First-principles data

According to transition-state theory on rev-vdW-DF2//r²SCAN+rVV10, the reaction N-H* + Co(iPr-amd)2 → N-Co(iPr-amd)* + HiPr-amd (first ligand exchange; iPr-amd = N,N'-diisopropylacetamidinato) on NH2/NH-terminated β-Si3N4(0001) (6.0 NH2 nm⁻², 6.0 NH nm⁻²) (1.50 nm² cell) (remark: r2SCAN+rVV10 missed its lab check on barriers; a higher saddle may lie on the way; the products lie above the transition state) has a log10(k/s⁻¹) from the adsorbed state at 100 °C of 3.3, a log10(k/s⁻¹) from the adsorbed state at 200 °C of 5.2, a log10(k/s⁻¹) from the adsorbed state at 300 °C of 6.3 and a log10(k/s⁻¹) from the adsorbed state at 400 °C of 7.2.
At the rev-vdW-DF2 level, an adsorbed Br atom on the Al-terminated Al3Ta(110) surface precovered with 8.6 C atoms/nm² (1.4 nm² cell) (remark: the surface itself rearranges; the layer rearranges into a lower form than its reference; the layer has a lower arrangement that the search missed; may include a further rebuilding of the surface) shows a minimum bond length from adsorbed-species bromine to surface aluminum of 2.46 Å.